DFT results

Crystal	System	Method	Remark	Result
amorphous In-Zn oxide (In:Zn = 1:3)	O atom (bonded to 1 In and 3 Zn at 1.94 to 2.24 Å), defect-free, quenched sample 3	HSE06 on r²SCAN geometries	such values missed their lab check; a learned potential made the glass	nuclear quadrupole coupling constant C_Q of ¹⁷O -1.84 MHz
amorphous InGaZnO4 of low density (5.24 g/cm³)	O atom (bonded to 2 In, 1 Ga and 1 Zn at 1.94 to 2.28 Å), defect-free, quenched sample 2	DFT-r2SCAN	such values missed their lab check; a learned potential made the glass	nuclear quadrupole coupling constant C_Q of ¹⁷O 2.53 MHz; electric field gradient asymmetry parameter 0.28